Calculated properties

[hybrid DFT (HSE06)] Cs2Al2P2S in C2/m: calculated electronic band gap = 2.60 eV
[hybrid DFT (HSE06)] FrHO in Cmc21: calculated electronic band gap = 4.32 eV
[r²SCAN+D3(BJ)+SOC] Ta3Mo in P21/m, (010)-oriented surface, film thickness 4.6 Å: calculated electronic band gap = 0.00 eV
[HISS] La2TaN3O in Immm, (100)-oriented surface, film thickness 5.9 Å: calculated electronic band gap = 1.69 eV